DFT results

ZnSc2Y [#71], (1 1 2) surface plane, Sc termination above YZn by r2SCAN => outward relaxation of surface Sc atoms relative to the slab center -0.12 angstrom